Computed values

PBEsol on HSE06 geometries gives Ti_Hf-Ba_Hf in monoclinic HfO₂ (charge -3, spin 1/2, about C1 symmetry, nucleus: Hf with 7 O at 2.01 to 2.26 Å, 3.84 Å from the atom with the most spin) a net spin on the atom (in its Voronoi cell) of 0.008 electrons.
r²SCAN on HSE06 geometries gives Te on Si's site next to Te on Si's site in diamond cubic Si in Fd-3m (charge +1, spin 1/2, about C3v symmetry, nucleus: Si with 4 Si at 2.36 Å, 4.48 Å from the atom with the most spin, mean of 3 alike) (remark: probably depends on the cell's size) a net spin on the atom (in its Voronoi cell) of 0.002 electrons.
r²SCAN on HSE06 geometries predicts that Fᵢ-B_C in 4H-SiC (4H polytype, charge -1, spin 1/2, on the quasi-cubic site of C, about Cs symmetry, nucleus: Si with 3 C at 1.88 to 1.90 Å and 1 B at 1.91 Å, 1.91 Å from the atom with the most spin) (remark: this charge is never the stable one) has a net spin on the atom (in its Voronoi cell) of 0.051 electrons.
DD-PBE0 on HSE06 geometries gives a K_Al center in wurtzite AlN in P6₃mc (charge -1, spin 1/2, about Cs symmetry, nucleus: Al with 4 N at 1.87 to 1.90 Å, 4.48 Å from the atom with the most spin, mean of 2 alike) a net spin on the atom (in its Voronoi cell) of 0.005 electrons.